Simulation summary

Within r2SCAN+SOC, Ag substituting for Mg in MgNiIn5 (space group P4/mmm) (1 in 4) is found to have an energy of substitution of 0.53 eV.

Within HSE06, the (101) surface of Rh4Pt (space group I4/m) (9.7 Å film) (remark: doubtful: it includes the strain energy of another functional's geometry) is found to have a γ_surf of 2.50 J m-2.

The (001) surface plane of Sr₄RhAg (space group C2/c) (11.5 Å thick layer) was studied in N12, where its DOS within ~0.2 eV of EF equals 0.732 states/eV per atom.

Within r2SCAN+SOC, KLiHgF₆ (space group P312) is found to have a formation energy of -1.93 eV per atom.